Crystal  Space group  System  Method  Result
Zr2Mn2O7  Ima2  -  PBE+U  formation energy -2.70 eV/atom
MoWS4  -  nanosheet, εyy = +1.5%, other strain components zero, y in-plane and ⊥ shortest lattice vector  HSE06  ionization potential (IP) 6.25 eV